Computed values

Compound	Space group	System	Functional	Remark	Isotropic hyperfine parameter a(⁶⁹Ga) [MHz]	Axial hyperfine coupling constant b of ⁶⁹Ga (with A∥ = a + 2b) [MHz]
GaN	-	rhodium incorporated on the gallium sublattice, charge -1, spin 3/2, about C3v symmetry, nucleus: Ga with 4 N at 1.90 to 1.97 Å, 3.19 Å from the atom with the most spin, mean of 3 alike	PBEsol on HSE06 geometries	the isotropic part lacks core polarization	7.19	-0.84
beta-Ga<sub>2</sub>O<sub>3</sub>	C2/m	palladium incorporated on the gallium sublattice, charge -1, spin 1, on the Ga site with 6 O at a mean 2.00 Å, about Cs symmetry, nucleus: Ga with 6 O at 1.89 to 2.09 Å, 3.06 Å from the atom with the most spin, mean of 2 alike	DD-PBE0 on HSE06 geometries	the isotropic part lacks core polarization	-11.1	-0.32
GaAs	-	gallium-on-arsenic antisite defect paired with a vacant arsenic site, charge +2, spin 1/2, about Cs symmetry, nucleus: Ga with 4 Ga at 2.35 to 2.46 Å, part of the defect and with the most spin	HSE	probably depends on the cell's size; the isotropic part lacks core polarization	-102	78.9